With r2SCAN+rVV10, we obtain for a surface Ge atom (bonded to 3 Ge, and to P of the adsorbate; 0.5 Å below the adsorbate-free surface's top heavy atom) beside reacted PCl3 (split into Cl2P (on Ge) and Cl (on Ge)) on adsorbate-free Ge(100) with buckled Ge-Ge dimers in a p(2×2) arrangement (coverage 0.78 × 10¹⁴ cm⁻²) (remark: other products may be lower) a min. Ge-Ge bond distance of 2.44 Å, an upper end of the Ge–Ge bond-length range of 2.51 Å and a surface–adsorbate Ge–P bond length of 2.37 Å.